At the r²SCAN level, cubic AlF3 shows a density of 3.00 g/cm³, an energy above competing phases of 10 meV/atom and a cohesive energy of 5.42 eV/atom. Experiment gives AlF3 (R-3c) a cohesive energy of 2067.5 kJ/mol (298 K, standard enthalpy of atomisation). Experiment gives AlF3 (trigonal, R-3c) a density of 3.1 g/cm³.

At the r²SCAN level, SrO2 [P-6m2] shows a density of 4.01 g/cm³, an energy above competing phases of 236 meV/atom and a cohesive energy of 4.35 eV/atom. Measurements on SrO2 (I4/mmm) find a density of 4.78 g/cm³.

At the r2SCAN+rVV10 level, Bi2NbO5 [P21/c] shows a density of 8.13 g/cm³, an energy above competing phases of 111 meV/atom and a cohesive energy of 5.20 eV/atom.

According to r2SCAN+rVV10, Ga3Te2 [P-3m1] has a density of 5.40 g/cm³, an energy above competing phases of 24 meV/atom, a cohesive energy of 3.13 eV/atom and a states at Fermi level of 0.05 per eV per atom.